## Ti2CGe MAX phase (P63/mmc), +1.5% biaxial strain in the (10-10) plane, other dimensions held
DFT-PBEsol results
e-ph coupling constant: 0.352
electronic MFP λ$_{e}$ (T = 300 K): 7.792 nm

## orthorhombic MgPd$_{2}$Zn (Cmmm, #65)
DFT-r2SCAN results
e-ph coupling constant: 0.183
electronic MFP λ$_{e}$ (T = 300 K): 27.72 nm